Computed values

Task: estimate the PBEsol result for a neutral H interstitial in Co8Ni (space group I4/mmm) (27-atom cell).
Answer: density of states within about 0.4 eV of the Fermi level 1.095 states/eV per atom, spin polarisation near the Fermi level -59.95 %, net spin moment of the cell 40.48 μB and largest spin moment on one atom 1.683 μB

Q: What does r2SCAN+SOC give for Pb substituting for Ag (4-fold site) in YAg6Al4 (space group P-6m2) (1 in 18)?
A: The density of states within about 0.4 eV of the Fermi level is 0.268 states/eV per atom.

Task: estimate the r2SCAN result for CoCu7 (space group P4/mmm).
Answer: density of states within about 0.4 eV of the Fermi level 0.366 states/eV per atom, spin polarisation near the Fermi level -21.99 % and largest spin moment on one atom 1.770 μB

Q: What does PBEsol give for Mg substituting for Ag in Ba5Ag (space group P4/mmm) (1 in 4)?
A: The density of states within about 0.4 eV of the Fermi level is 1.417 states/eV per atom.

Task: estimate the LDA result for an Al_Ga center in Y₃NiIn₂Ga₃ (space group No. 157) (site fraction 1/9).
Answer: density of states within about 0.4 eV of the Fermi level 0.423 states/eV per atom

Q: What does r2SCAN give for Ti3Co3Ni2Al2 (space group C2/m)?
A: The density of states within about 0.4 eV of the Fermi level is 0.772 states/eV per atom.

Q: What does HISS give for a Cu_La⁰ center in CaLa₂Cu₂Al₇ (space group No. 12) (36-atom host supercell)?
A: The density of states within about 0.4 eV of the Fermi level is 0.319 states/eV per atom.

Q: What does SCAN+rVV10 give for LaPt₃Sn (space group No. 3)?
A: The density of states within about 0.4 eV of the Fermi level is 0.390 states/eV per atom.

Task: estimate the HSEsol result for a N_O center in La₃BiO (space group No. 166) (site fraction 1/9).
Answer: density of states within about 0.4 eV of the Fermi level 0.812 states/eV per atom

Q: What does PBEsol give for Pt substituting for Ti (site 1 of 2) in Ti2Si2MoC5 (space group P3m1) (1 in 8)?
A: The density of states within about 0.4 eV of the Fermi level is 0.264 states/eV per atom.

Task: estimate the PBEsol result for an In_Se⁰ center (3-fold site) in Ir₄InSe₈ (space group No. 119) (26-atom host supercell).
Answer: density of states within about 0.4 eV of the Fermi level 0.254 states/eV per atom

Q: What does PBEsol give for Fe substituting for Co (site 6 of 6) in Co3Pd2 (space group P3m1) (5.56% Fe)?
A: The density of states within about 0.4 eV of the Fermi level is 0.966 states/eV per atom, the spin polarisation near the Fermi level is -58.89 %, the net spin moment of the cell is 36.39 μB and the largest spin moment on one atom is 2.962 μB.

Task: estimate the PBEsol result for a neutral Fe vacancy (site 4 of 4) in Fe15Pd (space group Pm-3m) (32-atom cell).
Answer: density of states within about 0.4 eV of the Fermi level 1.032 states/eV per atom, spin polarisation near the Fermi level 9.50 %, net spin moment of the cell 67.36 μB and largest spin moment on one atom 2.497 μB

Q: What does PBEsol give for As substituting for N (site 4 of 6) in NbW6CN6 (space group P3m1) (16.7% As)?
A: The density of states within about 0.4 eV of the Fermi level is 0.406 states/eV per atom.

Q: What does LDA give for V7Ge (space group Pm-3)?
A: The density of states within about 0.4 eV of the Fermi level is 1.064 states/eV per atom.

Q: What does BEEF-vdW give for Mn₂FeAl (space group No. 216)?
A: The density of states within about 0.4 eV of the Fermi level is 1.230 states/eV per atom and the spin polarisation near the Fermi level is 13.03 %.

Task: estimate the r2SCAN+rVV10 result for Fe₂CoPt (space group No. 119).
Answer: density of states within about 0.4 eV of the Fermi level 0.741 states/eV per atom, spin polarisation near the Fermi level -64.73 % and largest spin moment on one atom 3.120 μB

Q: What does r2SCAN give for a Pt_Cu⁰ center (site 1 of 3) in Pt₃Cu₅ (space group No. 166) (32-atom host supercell)?
A: The density of states within about 0.4 eV of the Fermi level is 0.503 states/eV per atom.

Task: estimate the r2SCAN result for Pd4Ni4Pt (space group I4/mmm).
Answer: density of states within about 0.4 eV of the Fermi level 1.080 states/eV per atom, spin polarisation near the Fermi level -71.54 %, shear modulus (Hill average) 44.87 GPa, Young's modulus (Hill average) 125.0 GPa, elastic constant C11 243.2 GPa and elastic constant C12 177.8 GPa

Task: estimate the r2SCAN result for a Cu_Au center in HfAuIn (space group No. 187) (site fraction 1/12) (remark: doubtful).
Answer: density of states within about 0.4 eV of the Fermi level 0.448 states/eV per atom

Q: What does LDA give for a V_Al⁰ center (8-fold site) in Ru₂CoAl₃ (space group No. 123) (24-atom host supercell)?
A: The density of states within about 0.4 eV of the Fermi level is 0.836 states/eV per atom.

Task: estimate the r2SCAN-L result for WNiGe (space group Pnma).
Answer: density of states within about 0.4 eV of the Fermi level 0.467 states/eV per atom

Q: What does HISS give for a Cu_In center (6-fold site) in Pt₂In₃ (space group No. 164) (site fraction 1/18)?
A: The density of states within about 0.4 eV of the Fermi level is 0.200 states/eV per atom.

Task: estimate the HSE06 result for Al2Mo4W (space group R3m).
Answer: density of states within about 0.4 eV of the Fermi level 0.557 states/eV per atom and energy of mixing from Al2W5 and Al2Mo5 in the R-3m structure -19.71 meV/atom